Calculated properties

tetragonal Ca2CoAg (P4/mmm, No. 123), (001) plane strained biaxially by -2% / DFT (PBEsol) / volume: 21 Å^3/atom